| compound | space group | method | remark | heat of formation [eV atom⁻¹] |
|---|---|---|---|---|
| ordered Mg0.5Cd0.5Sn2O3 | Pm | r2SCAN | - | -1.5 |
| Y4IrSe3 | Cmmm | SevenNet-0 (machine-learned potential) | - | -1.6 |
| Sr2Au4AgSn3 | P-4m2 | r2SCAN-L | doubtful: it includes the strain energy of another functional's geometry | -0.5 |
| SrCaAu2Al2 | P-3m1 | LDA | doubtful: it includes the strain energy of another functional's geometry | -0.6 |
| TiSn3S6Se2 | C2 | PBEsol | - | -0.6 |
| CoPd4Zn | P4/mmm | PBEsol | - | -0.2 |
| MnRh2Pt6 | C2/m | r2SCAN | not the ground state; doubtful | -0.2 |
| Pb2In2S3Po2 | P-3m1 | LDA | - | -0.4 |
| Pt5CuSi | P4/mmm | PET-OMat-S (machine-learned potential) | - | -0.3 |
| HfNb2CrC4 | C2/m | MACE-MPA-0 (machine-learned potential) | - | -0.5 |
| Fe3Cu5 | P2/m | r2SCAN | - | 0.3 |
| MgBi4O8 | P-1 | LDA | doubtful: it includes the strain energy of another functional's geometry | -1.5 |
| MnCo7 | P-6m2 | BLYP | doubtful: it includes the strain energy of another functional's geometry | 0.1 |
| YZnAl | P6_3/mmc | PBEsol | - | -0.5 |
| PdSn3P4 | Pc | r2SCAN | - | -0.1 |
| Ti5TaSiC3 | P3m1 | revTPSS | - | -0.6 |